First-principles data

Crystal	Symmetry	System	Method	Remark	Highest zone-center phonon [cm-1]
tetragonal Ni-Zn compound NiZn8	I4/mmm, tetragonal	-	PET-OMat-S (machine-learned potential)	without LO-TO splitting	177
Fe2P-type Pd2Ge	-	under biaxial strain of -1% in the (0001) plane	DFT (PBEsol)	without LO-TO splitting	250
monoclinic PoTeSe4	P2/m, monoclinic	+3.6% shear deformation between [100] and [010]	rVV10	without LO-TO splitting	195
tetragonal ordered Mg0.5Cd0.5SnAs2	I-4, tetragonal	-	DFT (PBEsol)	without LO-TO splitting	284